DFT results

According to r²SCAN, the asymmetric 61.9° grain boundary (1 -5 5)/(-7 -1 1) (Σ17) in fluorite AuAl2 (remark: not checked against measurements) has an interfacial energy of the grain boundary of 0.88 J/m^2.
According to RPBE//rev-vdW-DF2, atomic N adsorbed on Mo(110) precovered with 7.1 NH per nm² (1.12 nm² cell) (remark: the same calculation in rev-vdW-DF2 missed its lab check on clean surfaces; the layer has a lower arrangement that the search missed; the search may have missed a lower arrangement of the layer) has an energy of formation from NH₃(g) and H₂(g) of -0.25 eV and a change in adsorbate binding energy from the clean surface (positive = weakened, negative = strengthened) of 0.34 eV.
At the a collision-limit estimate on PBE0-D3(BJ) with Lindemann falloff level, the gas-phase reaction Ru(CH3)Cp(CO)2 → RuCp(CO)2 + CH3 (remark: not checked against measurements) shows an upper-limit log10 k (k in s⁻¹) at 300 °C with 100 Pa of N₂ as bath gas of -1.9.
At the rev-vdW-DF2 level, the band of the antisymmetric Ge-H stretch of GeH3 bonded to Ge (2 modes per cell) at the reacting site after the step GeH4(g) → GeH3* + H* (at the two atoms of one dimer (bare Ge and bare Ge)) on Si(001)-2×1 with adsorbed H on all spectator sites (in-plane cell area of 2.4 nm²) (remark: not checked against measurements; the product may have lower forms) shows a per-cell infrared absorption intensity for light polarized normal to the surface of 20 km/mol.